DFT results

Calculations on monoclinic HgP4 (P2_1/c) with r2SCAN meta-GGA yield a density of 4.960 g/cm³, a mean distance to the nearest neighbour of 2.244 Å, a lattice constant a of 5.507 Å, a lattice constant b of 5.257 Å, a lattice constant c of 7.834 Å and a β of the conventional cell of 106.7 °.